When the reaction O-H* + Hf(MeCp)2Me(OMe) → O-Hf(MeCp)2Me* + MeOH (Hf(MeCp)2Me(OMe) = methoxo(methyl)bis(methylcyclopentadienyl)hafnium) at a full inhibitor layer of (dimethylamino)trimethylsilane (bound by SiMe3(NMe2) + H* → SiC3H9* + C2H7N; 2.8 per nm²), less one molecule per cell, on a-SiO2 (4.1 OH/nm²) (10 Pa gas pressure, 1.45 nm² cell) is calculated with transition-state theory on rev-vdW-DF2//r2SCAN+rVV10 (remark: not checked against measurements; one patch of a glass that a learned potential made; the separated products may be too high; the slab has a lower form; with estimated vibrations), the activation energy from the local Arrhenius slope for gaseous product desorption at 250 °C is 0.46 eV and the log10 k in s⁻¹ for the product desorption step at 250 °C is 12.3.